First-principles data

With r2SCAN, we obtain for a neutral Bi-on-Ga antisite in Sc10Ga3Bi3 (space group P-62m) (32-atom cell) a near-Fermi-level density of states (DOS, window half-width ≈ 0.4 eV) of 0.708 states/eV per atom.

As measured, Sb2Te3 (rhombohedral, R-3m) has a formation enthalpy of -56.5 kJ/mol (298 K). With LDA, we obtain for Sb2Te3 (space group Fdd2) a heat of formation of -0.02 eV per atom.